DFT results

1. Ti(NH)F$_{2}$ adsorbed on TiN(100) exposing both N and Ti atoms: rev-vdW-DF2 minimum adsorbate–surface Ti–N distance 1.97 Å, shortest adsorbate-surface Ti-Ti bond length 2.84 Å, minimum adsorbate–surface F–Ti distance 2.15 Å, minimum adsorbate–surface N–Ti distance 2.07 Å, r$_{max}$(Ti–F), adsorbate-internal bonds 1.91 Å, titanium–nitrogen bond length in the adsorbate 1.81 Å
2. c-silicon, $\mathrm{Al_{Si}}$–$\mathrm{Al_{Si}}$ complex, charge -1, spin 1/2, about D3d symmetry, nucleus: Si with 4 Si at 2.35 to 2.36 Å, 5.86 Å from the atom with the most spin, mean of 6 alike: HSE06 (remark: the isotropic part lacks core polarization) weakest principal silicon-29 hyperfine coupling -5.65 MHz, ²⁹Si hyperfine parameter A$_{2}$ (principal values ordered by magnitude) -5.92 MHz, silicon-29 hyperfine interaction along the principal axis of strongest coupling -10.1 MHz